DFT results

At the r²SCAN level, an O atom (bonded to 1 Ga and 3 Zn; 2.89 Å from the defect) at an O vacancy holding two H (charge +2; as one H on metal and a hydroxyl; the missing O was bonded to 1 Ga and 2 Zn; nearest metals Ga at 2.1 Å, Zn at 2.2 Å, Zn at 2.5 Å, Zn at 3.3 Å and Ga at 3.9 Å) in low-density amorphous structure of InGaZnO4 at 5.53 grams per cubic centimetre (remark: not checked against measurements; a learned potential made the glass; without the cell's charged background, about 0.2 eV higher per unit of positive charge; with the core hole its sign may differ) shows an O 1s binding energy shift without final-state effects, relative to the O average in the defect-free film of 0.42 eV and an initial-state O 1s core-level shift (CLS) from the same atom's binding energy in the pristine structure of 0.24 eV.
At the r²SCAN level, an O atom (bonded to 3 In and 1 Ga; 3.39 Å from the defect) at interstitial H (charge -1; as a hydroxyl; nearest metals Ga at 2.5 Å, In at 2.6 Å, Ga at 2.8 Å, In at 3.2 Å and In at 3.3 Å) in amorphous In-Ga-O with In:Ga = 1:1 (remark: not checked against measurements; a learned potential made the glass; metals trap two of the electrons, and in HSE06 such forms are almost never as stable as charge +1; without the cell's charged background, about 0.2 eV higher per unit of positive charge; with the core hole its sign may differ) shows an O 1s binding energy shift without final-state effects, relative to the O average in the defect-free film of -0.08 eV and an initial-state O 1s core-level shift (CLS) from the same atom's binding energy in the pristine structure of -0.18 eV.
According to r²SCAN, an O atom (bonded to 1 In, 2 Ga and 1 Zn; 2.40 Å from the defect) at an O vacancy (charge 0; the missing O was bonded to 2 Ga and 1 Zn; nearest metals Ga at 1.4 Å, Ga at 1.5 Å, Zn at 2.1 Å, Ga at 2.8 Å and Ga at 3.7 Å) in amorphous In-Ga-Zn oxide (In:Ga:Zn = 2:1:1) (remark: not checked against measurements; a learned potential made the glass; with the core hole its sign may differ) has an O 1s binding energy shift without final-state effects, relative to the O average in the defect-free film of 0.41 eV and an initial-state O 1s core-level shift (CLS) from the same atom's binding energy in the pristine structure of 0.06 eV.
At the r²SCAN level, an O atom (bonded to 2 In and 1 Ga; 3.59 Å from the defect) at interstitial H (charge -1; as a hydroxyl; nearest metals Ga at 2.5 Å, Ga at 2.5 Å, Ga at 2.7 Å, Ga at 3.0 Å and Ga at 3.1 Å) in amorphous In-Ga-O with In:Ga = 1:5 (remark: not checked against measurements; a learned potential made the glass; metals trap two of the electrons, and in HSE06 such forms are almost never as stable as charge +1; includes a lasting rearrangement of the glass; without the cell's charged background, about 0.2 eV higher per unit of positive charge; with the core hole its sign may differ) shows an O 1s binding energy shift without final-state effects, relative to the O average in the defect-free film of -0.61 eV and an initial-state O 1s core-level shift (CLS) from the same atom's binding energy in the pristine structure of 0.09 eV.
According to r²SCAN, an O atom (bonded to 1 Ga and 2 Zn; 3.47 Å from the defect) at interstitial H (charge +1; as a hydroxyl; nearest metals Zn at 2.2 Å, Zn at 2.4 Å, Zn at 2.4 Å, Ga at 2.6 Å and Zn at 2.8 Å) in amorphous In-Ga-Zn oxide (In:Ga:Zn = 1:3:6) (remark: not checked against measurements; a learned potential made the glass; includes a lasting rearrangement of the glass; without the cell's charged background, about 0.2 eV higher per unit of positive charge; with the core hole its sign may differ) has an O 1s binding energy shift without final-state effects, relative to the O average in the defect-free film of -0.32 eV and an initial-state O 1s core-level shift (CLS) from the same atom's binding energy in the pristine structure of 0.16 eV.
According to r²SCAN, an O atom (bonded to 1 In and 2 Zn; to 1 In and 3 Zn without the defect; 2.95 Å from the defect) at an O vacancy holding one H (charge +1; as H on metal; the missing O was bonded to 1 In and 3 Zn; nearest metals Zn at 1.9 Å, Zn at 2.0 Å, In at 2.4 Å, Zn at 2.8 Å and Zn at 3.1 Å) in amorphous In-Zn-O with In:Zn = 1:5 (remark: not checked against measurements; a learned potential made the glass; without the cell's charged background, about 0.2 eV higher per unit of positive charge; with the core hole its sign may differ) has an O 1s binding energy shift without final-state effects, relative to the O average in the defect-free film of 0.04 eV and an initial-state O 1s core-level shift (CLS) from the same atom's binding energy in the pristine structure of 0.14 eV.
According to r²SCAN, an O atom (neighbours Ga at 1.81 Å (which has 4 O), Ga at 1.93 Å (5 O), Ga at 1.95 Å (5 O)) in amorphous Ga-Zn-O with Ga:Zn = 5:1 (defect-free, quenched sample 2) (remark: not checked against measurements; a learned potential made the glass) has an O 1s binding energy shift without final-state effects, relative to the O average in the defect-free film of -0.12 eV.
At the r²SCAN level, an O atom (bonded to 3 In and 1 Ga; 3.32 Å from the defect) at an O vacancy holding one H (charge -1; as H on metal; the missing O was bonded to 2 In and 2 Ga; nearest metals Ga at 1.8 Å, Ga at 2.2 Å, In at 2.3 Å, In at 2.3 Å and Ga at 3.4 Å) in amorphous oxide with a metal composition of In:Ga:Zn = 4:1:1 (remark: not checked against measurements; a learned potential made the glass; the structure isn't a minimum in HSE06; it may ionize in a larger cell; metals trap two of the electrons, and in HSE06 such forms are almost never as stable as charge +1; without the cell's charged background, about 0.2 eV higher per unit of positive charge; with the core hole its sign may differ) shows an O 1s binding energy shift without final-state effects, relative to the O average in the defect-free film of 0.23 eV and an initial-state O 1s core-level shift (CLS) from the same atom's binding energy in the pristine structure of -0.07 eV.
According to r²SCAN, an O atom (bonded to 3 In and 1 Ga; 3.51 Å from the defect) at an O vacancy holding two H (charge 0; as two H on metals; the missing O was bonded to 3 In and 1 Zn; nearest metals In at 2.1 Å, In at 2.2 Å, Zn at 2.3 Å, In at 3.1 Å and In at 3.2 Å) in amorphous oxide with a metal composition of In:Ga:Zn = 10:1:1 (remark: not checked against measurements; a learned potential made the glass; with the core hole its sign may differ) has an O 1s binding energy shift without final-state effects, relative to the O average in the defect-free film of 0.00 eV and an initial-state O 1s core-level shift (CLS) from the same atom's binding energy in the pristine structure of -0.68 eV.
At the r²SCAN level, an O atom (bonded to 3 In and 1 Ga; 3.94 Å from the defect) at interstitial H (charge +1; as a hydroxyl; nearest metals Ga at 2.4 Å, In at 2.6 Å, Zn at 2.6 Å, Ga at 2.8 Å and In at 3.1 Å) in amorphous oxide with a metal composition of In:Ga:Zn = 3:2:1 (remark: not checked against measurements; a learned potential made the glass; without the cell's charged background, about 0.2 eV higher per unit of positive charge; with the core hole its sign may differ) shows an O 1s binding energy shift without final-state effects, relative to the O average in the defect-free film of 0.81 eV and an initial-state O 1s core-level shift (CLS) from the same atom's binding energy in the pristine structure of 0.15 eV.
According to r²SCAN, an O atom (bonded to 2 In and 2 Ga; to 2 In, 2 Ga and 1 Zn without the defect; 3.65 Å from the defect) at interstitial H (charge +1; as a hydroxyl; nearest metals Zn at 2.4 Å, Zn at 2.5 Å, Ga at 2.6 Å, In at 2.7 Å and In at 2.8 Å) in amorphous oxide with a metal composition of In:Ga:Zn = 4:2:3 (remark: not checked against measurements; a learned potential made the glass; without the cell's charged background, about 0.2 eV higher per unit of positive charge; with the core hole its sign may differ) has an O 1s binding energy shift without final-state effects, relative to the O average in the defect-free film of -0.17 eV and an initial-state O 1s core-level shift (CLS) from the same atom's binding energy in the pristine structure of 0.04 eV.
According to r²SCAN, an O atom (bonded to 1 In and 2 Ga; 2.80 Å from the defect) at an O vacancy holding one H (charge -1; as H on metal; the missing O was bonded to 1 In, 1 Ga and 1 Zn; nearest metals Ga at 2.0 Å, In at 2.1 Å, Zn at 2.4 Å, In at 3.2 Å and Zn at 3.5 Å) in amorphous In-Ga-Zn oxide (In:Ga:Zn = 1:1:4) (remark: not checked against measurements; a learned potential made the glass; it may ionize in a larger cell; metals trap two of the electrons, and in HSE06 such forms are almost never as stable as charge +1; without the cell's charged background, about 0.2 eV higher per unit of positive charge; with the core hole its sign may differ) has an O 1s binding energy shift without final-state effects, relative to the O average in the defect-free film of 0.34 eV and an initial-state O 1s core-level shift (CLS) from the same atom's binding energy in the pristine structure of 0.08 eV.
At the r²SCAN level, an O atom (bonded to 2 Ga and 1 Zn; to 3 Ga and 1 Zn without the defect; 3.03 Å from the defect) at an O vacancy holding one H (charge -1; as H on metal; the missing O was bonded to 2 In, 1 Ga and 1 Zn; nearest metals In at 2.0 Å, In at 2.2 Å, Ga at 2.2 Å, Zn at 2.3 Å and Ga at 3.5 Å) in amorphous oxide with a metal composition of In:Ga:Zn = 1:3:2 (remark: not checked against measurements; a learned potential made the glass; metals trap two of the electrons, and in HSE06 such forms are almost never as stable as charge +1; without the cell's charged background, about 0.2 eV higher per unit of positive charge; with the core hole its sign may differ) shows an O 1s binding energy shift without final-state effects, relative to the O average in the defect-free film of 0.11 eV and an initial-state O 1s core-level shift (CLS) from the same atom's binding energy in the pristine structure of -0.01 eV.
At the r²SCAN level, an O atom (neighbours Ga at 1.95 Å (which has 5 O), Zn at 2.00 Å (4 O), In at 2.10 Å (5 O), In at 2.35 Å (6 O)) in amorphous oxide with a metal composition of In:Ga:Zn = 3:1:1 (defect-free, quenched sample 2) (remark: not checked against measurements; a learned potential made the glass) shows an O 1s binding energy shift without final-state effects, relative to the O average in the defect-free film of 0.43 eV.
At the r²SCAN level, an O atom (bonded to 2 In and 1 Ga; 3.27 Å from the defect) at interstitial H (charge +1; as a hydroxyl; nearest metals Zn at 2.5 Å, Zn at 2.6 Å, Ga at 2.7 Å, In at 2.7 Å and In at 2.9 Å) in amorphous In-Ga-Zn oxide (In:Ga:Zn = 2:2:1) (remark: not checked against measurements; a learned potential made the glass; without the cell's charged background, about 0.2 eV higher per unit of positive charge; with the core hole its sign may differ) shows an O 1s binding energy shift without final-state effects, relative to the O average in the defect-free film of 0.00 eV and an initial-state O 1s core-level shift (CLS) from the same atom's binding energy in the pristine structure of 0.04 eV.
At the r²SCAN level, an O atom (bonded to 1 In and 2 Ga; 3.98 Å from the defect) at interstitial H (charge -1; as H on metal; nearest metals In at 1.8 Å, In at 1.9 Å, Ga at 2.8 Å, Ga at 3.0 Å and Ga at 3.7 Å) in amorphous In-Ga-O with In:Ga = 3:1 (remark: not checked against measurements; a learned potential made the glass; usually not the lowest form at this charge; without the cell's charged background, about 0.2 eV higher per unit of positive charge; with the core hole its sign may differ) shows an O 1s binding energy shift without final-state effects, relative to the O average in the defect-free film of -0.57 eV and an initial-state O 1s core-level shift (CLS) from the same atom's binding energy in the pristine structure of -0.05 eV.
At the r²SCAN level, an O atom (bonded to 1 In and 2 Ga; 2.60 Å from the defect) at interstitial H (charge +1; as a hydroxyl; nearest metals Ga at 2.4 Å, Ga at 2.5 Å, In at 2.6 Å, In at 2.9 Å and In at 3.1 Å) in amorphous In-Ga-O with In:Ga = 1:2 (remark: not checked against measurements; a learned potential made the glass; without the cell's charged background, about 0.2 eV higher per unit of positive charge; with the core hole its sign may differ) shows an O 1s binding energy shift without final-state effects, relative to the O average in the defect-free film of 0.12 eV and an initial-state O 1s core-level shift (CLS) from the same atom's binding energy in the pristine structure of -0.08 eV.
At the r²SCAN level, an O atom (bonded to 1 In, 1 Ga and 1 Zn; 2.80 Å from the defect) at interstitial H (charge +1; as a hydroxyl; nearest metals Zn at 2.5 Å, Zn at 2.5 Å, Zn at 2.5 Å, In at 2.6 Å and In at 2.7 Å) in amorphous oxide with a metal composition of In:Ga:Zn = 2:1:2 (remark: not checked against measurements; a learned potential made the glass; the structure isn't a minimum in HSE06; without the cell's charged background, about 0.2 eV higher per unit of positive charge; with the core hole its sign may differ) shows an O 1s binding energy shift without final-state effects, relative to the O average in the defect-free film of -0.26 eV and an initial-state O 1s core-level shift (CLS) from the same atom's binding energy in the pristine structure of -0.15 eV.
At the r²SCAN level, an O atom (bonded to 4 In; 2.81 Å from the defect) at interstitial H (charge -1; as H on metal; nearest metals In at 1.8 Å, Ga at 2.0 Å, Ga at 2.6 Å, Zn at 2.8 Å and In at 3.4 Å) in amorphous oxide with a metal composition of In:Ga:Zn = 5:1:3 (remark: not checked against measurements; a learned potential made the glass; usually not the lowest form at this charge; without the cell's charged background, about 0.2 eV higher per unit of positive charge; with the core hole its sign may differ) shows an O 1s binding energy shift without final-state effects, relative to the O average in the defect-free film of 0.07 eV and an initial-state O 1s core-level shift (CLS) from the same atom's binding energy in the pristine structure of -0.17 eV.
At the r²SCAN level, an O atom (bonded to 4 In; 3.64 Å from the defect) at an O vacancy (charge +2; the missing O was bonded to 3 In; nearest metals In at 2.4 Å, In at 2.6 Å, In at 2.8 Å, In at 3.8 Å and In at 3.9 Å) in non-crystalline In2O3 (remark: not checked against measurements; a learned potential made the glass; without the cell's charged background, about 0.2 eV higher per unit of positive charge; with the core hole its sign may differ) shows an O 1s binding energy shift without final-state effects, relative to the O average in the defect-free film of -0.17 eV and an initial-state O 1s core-level shift (CLS) from the same atom's binding energy in the pristine structure of -0.04 eV.
At the r²SCAN level, an O atom (bonded to 4 Ga; 2.85 Å from the defect) at an O vacancy (charge 0; the missing O was bonded to 3 Ga; nearest metals Ga at 1.5 Å, Ga at 1.7 Å, Ga at 2.0 Å, Ga at 2.8 Å and Ga at 3.1 Å) in non-crystalline Ga2O3 (remark: not checked against measurements; a learned potential made the glass; with the core hole its sign may differ) shows an O 1s binding energy shift without final-state effects, relative to the O average in the defect-free film of 0.13 eV and an initial-state O 1s core-level shift (CLS) from the same atom's binding energy in the pristine structure of 0.10 eV.
According to r²SCAN, an O atom (bonded to 1 In and 3 Zn; 2.82 Å from the defect) at an O vacancy (charge 0; the missing O was bonded to 1 In and 3 Zn; nearest metals Zn at 1.7 Å, In at 1.9 Å, Zn at 1.9 Å, Zn at 2.2 Å and Zn at 3.0 Å) in amorphous In-Zn-O with In:Zn = 1:3 (remark: not checked against measurements; a learned potential made the glass; it may ionize in a larger cell; with the core hole its sign may differ) has an O 1s binding energy shift without final-state effects, relative to the O average in the defect-free film of -0.53 eV and an initial-state O 1s core-level shift (CLS) from the same atom's binding energy in the pristine structure of -0.29 eV.
At the r²SCAN level, an O atom (bonded to 3 In and 1 Zn; 2.91 Å from the defect) at an O vacancy (charge +2; the missing O was bonded to 2 In and 1 Zn; nearest metals Zn at 2.0 Å, In at 2.3 Å, In at 2.6 Å, Ga at 3.2 Å and Zn at 3.3 Å) in amorphous oxide with a metal composition of In:Ga:Zn = 3:1:2 (remark: not checked against measurements; a learned potential made the glass; without the cell's charged background, about 0.2 eV higher per unit of positive charge; with the core hole its sign may differ) shows an O 1s binding energy shift without final-state effects, relative to the O average in the defect-free film of 0.44 eV and an initial-state O 1s core-level shift (CLS) from the same atom's binding energy in the pristine structure of 0.75 eV.
At the r²SCAN level, an O atom (bonded to 2 In and 1 Ga; 3.71 Å from the defect) at interstitial H (charge +1; as a hydroxyl; nearest metals In at 2.7 Å, Ga at 2.9 Å, In at 2.9 Å, Ga at 3.2 Å and Ga at 3.3 Å) in amorphous In-Ga-Zn oxide (In:Ga:Zn = 1:2:1) (remark: not checked against measurements; a learned potential made the glass; includes a lasting rearrangement of the glass; without the cell's charged background, about 0.2 eV higher per unit of positive charge; with the core hole its sign may differ) shows an O 1s binding energy shift without final-state effects, relative to the O average in the defect-free film of 0.23 eV and an initial-state O 1s core-level shift (CLS) from the same atom's binding energy in the pristine structure of 0.05 eV.
At the r²SCAN level, an O atom (bonded to 2 In and 2 Zn; 3.17 Å from the defect) at an O vacancy (charge 0; the missing O was bonded to 2 In and 2 Zn; nearest metals Zn at 1.7 Å, In at 1.8 Å, In at 2.5 Å, Zn at 2.6 Å and Zn at 3.5 Å) in amorphous oxide with a metal composition of In:Ga:Zn = 1:1:2 (remark: not checked against measurements; a learned potential made the glass; with the core hole its sign may differ) shows an O 1s binding energy shift without final-state effects, relative to the O average in the defect-free film of 0.16 eV and an initial-state O 1s core-level shift (CLS) from the same atom's binding energy in the pristine structure of -0.04 eV.